First-principles data

## Pd3TaTeSe7 (Pm), -2.4% uniaxial strain along [001]
mBEEF results
density of states N(E) averaged over approximately E_F ± 0.4 eV: 0.399 states/eV per atom

## tetragonal Be₁₂V (I4/mmm)
DFT-LDA results
density of states N(E) averaged over approximately E_F ± 0.4 eV: 0.241 states/eV per atom
spin polarization near E_F: -0.05 %
largest on-site spin moment: 0.167 Bohr magnetons

## RuCoNi2Si8 (R-3m)
HISS results
density of states N(E) averaged over approximately E_F ± 0.4 eV: 0.191 states/eV per atom

## orthorhombic Mn₃Co₄Al (Fmmm)
r2SCAN meta-GGA results
density of states N(E) averaged over approximately E_F ± 0.4 eV: 0.728 states/eV per atom
spin polarization near E_F: 49.80 %
largest on-site spin moment: 3.085 Bohr magnetons